According to HISS, a slab cut parallel to the (010) plane of Cd2HgTe3 (approximately 14 Å thick, {110} in cubic notation, with selenium replacing the outermost tellurium) has a calculated band gap of 1.72 eV.
According to vdW-DF3-opt2, the (001) surface of Mg3WN3 [Cmcm] (11.1 Å film) has a calculated band gap of 0.00 eV.
At the HSE06+D3 level, Li2H8AsPC2O6 [P21] shows a calculated band gap of 6.82 eV.
According to HSE, the (1 1 0) surface of Cs2Pt3Te4 [Fmmm] (12.1-Å-thick slab) has a calculated band gap of 0.00 eV.
According to HSE03, the (1 0 0) surface of AgCd2AlS4 [I-42m] (11.5-Å-thick slab) has a calculated band gap of 2.04 eV.
At the HSE level, ordered In0.5Al0.5S [Ima2] shows a calculated band gap of 1.81 eV.
According to GGA-PBEsol, ZrVNb6 [Amm2] has a calculated band gap of 0.00 eV.
According to GGA-PBEsol, BaSr5S2Te2Se2 [Pm] has a calculated band gap of 1.65 eV.